Simulation summary

r2SCAN gives Ag1 Mg1 Y2 (space group No. 123) a calculated band gap of 0.0 eV.
HSE06 predicts that Ag1 Bi2 S4 (space group No. 227) has a calculated band gap of 0.0 eV.
r2SCAN predicts that Hf1 Ir2 Sc3 (space group No. 26) has a calculated band gap of 0.0 eV.
HSE06 predicts that BaLaBiNiO6 (space group P1) has a calculated band gap of 1.9 eV.
r2SCAN+U gives Cr1 F5 Fe1 (space group No. 2) a calculated band gap of 2.5 eV.
HSE06 gives BaCoRhGe2 (space group I-4m2) a calculated band gap of 0.0 eV.
HSE06 gives Pa1 Pu2 Te6 Tl3 (space group No. 12) a calculated band gap of 0.6 eV.
HSE06 gives B4 Cr1 Gd1 (space group No. 55) a calculated band gap of 0.0 eV.
HSE06 gives C8H14N6S2Zn (space group P-1) a calculated band gap of 2.5 eV.
HSE06 gives C17H9F4N (space group P-1) a calculated band gap of 3.7 eV.
HSE06 gives F1 Mo1 Na3 O4 (space group No. 62) a calculated band gap of 6.2 eV.
HSE06 gives Br6 K1 Lu1 Rb2 (space group No. 225) a calculated band gap of 5.2 eV.
r2SCAN predicts that Au2 Co1 La8 Rh1 (space group No. 10) has a calculated band gap of 0.0 eV.
HSE06 predicts that wesselsite (SrCuSi4O10) has a calculated band gap of 4.7 eV.
HSE06 predicts that Cs5 Np1 S6 (space group No. 12) has a calculated band gap of 1.9 eV.
r2SCAN gives CsRe(CN)3 (space group Fm-3m) a calculated band gap of 0.0 eV.